DFT (r2SCAN) gives CsCl-type RhIn (Pm-3m) (+3% biaxial strain in the (001) plane, other dimensions held) a theoretical bandgap energy of 0.00 eV.
r2SCAN+SOC gives ScAuSn5 (#123) a theoretical bandgap energy of 0.00 eV.
r2SCANh gives C6H14N8NiO2 (#14) (at 4 GPa) a theoretical bandgap energy of 2.37 eV.
HISS+SOC predicts that AlGa4NP4 (R3m) has a theoretical bandgap energy of 1.37 eV.
hybrid DFT (HSE06) predicts that InGaAl3Sb5 (#8) (+0.8% biaxial strain in the (001) plane) has a theoretical bandgap energy of 1.29 eV.
hybrid DFT (HSE06) predicts that HfTiSi4C6 (#8) has a theoretical bandgap energy of 1.51 eV.
HISS predicts that UBi2O6 (P-3m1) has a theoretical bandgap energy of 3.27 eV.
r2SCAN0 gives wurtz-stannite CZSiS (+4.5% uniaxial strain along [010], other dimensions held) a theoretical bandgap energy of 3.56 eV. Experimentally, unstrained Cu2ZnSiS4 (orthorhombic, wurtzite-derived, Pmn21) has a band gap of 3.04 eV.